{"formula": "Co2WNb2Ti", "sg": "I4mm, #107", "case": "-1.5% biaxial strain in the (001) plane", "xc": "r2SCAN", "calculated band gap [eV]": 0.00}
{"formula": "AgCs2Br7", "sg": "I4/mmm, #139", "xc": "PBEsol", "remark": "doubtful", "hole mass (harmonic mean over directions) [m_e]": 0.289}
{"formula": "Ca2RuCoSn4", "sg": "Amm2", "case": "+1% biaxial strain in the (001) plane", "xc": "PBEsol", "volume [Å³ per atom]": 21.4}
{"formula": "F", "sg": "Fmmm", "xc": "r²SCAN+D3(BJ)", "mean electron mass [electron masses]": 1.49}
{"formula": "Pb2NbTiAs2", "sg": "P4mm, #99", "xc": "HSEsol", "remark": "without LO-TO splitting", "top optical phonon [cm⁻¹]": 287}
{"formula": "Nb2O5", "sg": "C2/m, #12", "xc": "HSE06", "calculated band gap [eV]": 4.13, "observed": "Nb2O5 (phase not stated): band gap = 3.48 eV"}
{"formula": "Al4Co3", "sg": "I4/mmm, #139", "case": "+1.5% biaxial strain in the (001) plane", "xc": "HSE06", "density of states within about 0.2 eV of the Fermi level [states/eV per atom]": 0.172, "spin polarisation near the Fermi level [%]": 29.32, "largest spin moment on one atom [μB]": 1.653}
{"formula": "Ni4CrY", "sg": "F-43m, #216", "xc": "LDA", "density of states within about 0.2 eV of the Fermi level [states/eV per atom]": 1.237, "spin polarisation near the Fermi level [%]": 5.48, "largest spin moment on one atom [μB]": 3.337}